DFT results

We ran r2SCAN+rVV10 on the reaction O-H* + BBr3 → O-BBr2* + HBr (first ligand exchange) on hydroxylated monoclinic HfO2(-111), with 2.3 terminal OH and 2.3 bridging OH per nm² (simulation cell of area 1.31 nm²) (remark: the saddle covers only a later part of the step; so low a frequency is only rough) and found that its lower limit of the transition-state imaginary vibrational frequency is 100 cm⁻¹. When the reaction O-TaCl4* + H2 → O-TaHCl3* + HCl (co-reactant's ligand exchange; following O-H* + TaCl5 → O-TaCl4* + HCl; the grafted Ta is bonded to one O and one OH of the surface) on α-cristobalite SiO2(101) with 4.9 single silanols per nm² (1.63 nm² cell) is calculated with r2SCAN+rVV10 (remark: so low a frequency is only rough), the lower limit of the transition-state imaginary vibrational frequency is 83 cm⁻¹. We ran r2SCAN+rVV10 on the reaction Si-H* + MgCp2 → Si-C5H5* + MgH(C5H5) (ligand's swap with surface hydrogen) on hydrogen-passivated Si(100)-2×1 surface with one H bonded to each dimer Si atom (simulation cell of area 1.18 nm²) (remark: so low a frequency is only rough) and found that its lower limit of the transition-state imaginary vibrational frequency is 144 cm⁻¹. When the reaction In(CH3)3(g) → In(CH3)2* + CH3* (dissociative adsorption; In(CH3)2 goes to the P atom and CH3 to the In atom) at two bonded surface atoms (bare In and bare P) on clean (110) surface of InP (simulation cell of area 1.47 nm²) is calculated with r2SCAN+rVV10 (remark: other bonds change too; so low a frequency is only rough), the lower limit of the transition-state imaginary vibrational frequency is 52 cm⁻¹.